Computed values

| Compound | Symmetry | Case | Functional | Remark | Substitutional energy [eV] |
|---|---|---|---|---|---|
| Sc₂AuAg₃ | P4mm | zirconium on the scandium site (next to 9 Ag and 1 Au), 1 in 8 | GGA-PBEsol | - | 0.65 |
| W₂Fe₃Al₂ | R3m | ruthenium on the iron site (site 3 of 3), 1 in 12 | optB86b-vdW | doubtful: it includes the strain energy of another functional's geometry | 0.13 |
| chalcopyrite CuGaS2 | I-42d | Re substituting for Ga, 1 in 8 | DFT-LDA | doubtful: it includes the strain energy of another functional's geometry | 3.01 |
| ThSi2-type YSi2 | I41/amd | Ga substituting for Si, 1 in 36 | HSE | - | -0.43 |
| YScO₃ | R3 | titanium on the scandium site (site 2 of 2), 1 in 8 | WC | doubtful: it includes the strain energy of another functional's geometry | 2.19 |
| BaCu3InS4 | Ama2 | Al substituting for In, 1 in 4 | HSE | - | -1.45 |
| Sc8As3SeS4 | R-3m | Sn substituting for As, 1 in 6 | r2SCAN+SOC | doubtful: it includes the strain energy of another functional's geometry | 2.47 |
| Ir₂NiGa | Fm3̄m | cobalt on the iridium site, 1 in 16 | r²SCAN | - | -0.03 |
| A15 V₃Pt | Pm3̄n | tungsten on the platinum site, 1 in 8 | rev-vdW-DF2 | doubtful: it includes the strain energy of another functional's geometry | 1.28 |
| stannite-type Cu₂ZnGeS₄ | - | lead on the zinc site, 1 in 4 | MS0 | doubtful: it includes the strain energy of another functional's geometry | 1.96 |
| Ti₃Pt | Pm3̄n | aluminum on the titanium site, 1 in 24 | GGA-PBEsol | - | -0.15 |
| Bi₂Pd | Pa3̄ | lead on the bismuth site, 1 in 16 | r²SCAN | - | 0.08 |
| Co₂ZrSi₂ | I4/mmm | gold on the cobalt site, 1 in 10 | AM05 | doubtful: it includes the strain energy of another functional's geometry | 1.63 |
| WC-type NbN | - | cadmium on the niobium site, 1 in 18 | PET-OMat-S (machine-learned potential) | - | 4.36 |
| Ca₂Ag₃AlSn₄ | C222 | zinc on the tin site (site 3 of 3), 1 in 12 | GGA-PBEsol | doubtful | 0.42 |
| Pt₃In₂ | P6₃/mmc | thallium on the indium site (site 2 of 3), 1 in 16 | MACE-MPA-0 (machine-learned potential) | - | 0.96 |
| HfPt₉Sn₂ | P4/mmm | copper on the platinum site (site 3 of 4), 1 in 36 | PET-OMat-S (machine-learned potential) | - | 0.33 |
| Na₂PdH₄ | I4/mmm | silver on the palladium site, 1 in 4 | PET-OMat-S (machine-learned potential) | - | 1.99 |
| CaMgZn₂Al₂ | P3̄m1 | mercury on the zinc site, 1 in 12 | GGA-PBEsol | - | -0.31 |
| Sc2AsTe | R-3m | Br substituting for Te, 1 in 7 | MS-PBEl | doubtful: it includes the strain energy of another functional's geometry | 0.44 |
| chalcopyrite ZnSnAs₂ | - | nickel on the zinc site, 1 in 8 | r²SCAN | - | 1.02 |
| Y₄Se₃O₂ | C2/m | phosphorus on the selenium site (6-fold site), 1 in 9 | PET-OMat-S (machine-learned potential) | - | -0.10 |
| shandite-type Ni₃In₂Se₂ | - | nitrogen on the selenium site, 1 in 8 | GGA-PBEsol | - | 1.50 |
| tetragonal CuCr₂O₄ | I4₁/amd | gallium on the copper site, 1 in 4 | r²SCAN | - | -3.04 |
| Cd₂Hg₂S₃Se | Pm | chlorine on the selenium site, 1 in 4 | PET-OMat-S (machine-learned potential) | - | -0.77 |
| MgTi₂C | R3m | nitrogen on the carbon site, 1 in 7 | GGA-PBEsol | - | -2.20 |
| Ag2CuPSe4 | I-4 | Ge substituting for P, 1 in 5 | SevenNet-l3i5 (machine-learned potential) | - | -0.61 |
| Mg₂LaPd | Cmcm | aluminum on the magnesium site, 1 in 12 | PET-OMAD-S (machine-learned potential) | - | -0.77 |
| Ta₄ZnC₂P | P6̄m2 | boron on the carbon site, 1 in 8 | GGA-PBEsol | - | 0.00 |
| Ba₂Mg₄InGa₃ | P4̄m2 | lithium on the magnesium site (site 2 of 3), 1 in 16 | r²SCAN | - | 0.40 |
| Bi2Ge3O9 | P63/m | Re substituting for Bi, 1 in 4 | r²SCAN | - | 3.78 |
| Ca₃Pt₆PdB₂ | C2/m | gold on the platinum site, 1 in 18 | r2SCAN+rVV10+SOC | doubtful: it includes the strain energy of another functional's geometry | 0.85 |